{"formula": "wurtzite tin carbide(11-20)", "sg": "P63mc", "case": "5.3 Å layer with hydrogen surface passivation", "xc": "DFT (LDA)", "calculated minimum direct energy gap [eV]": 3.236}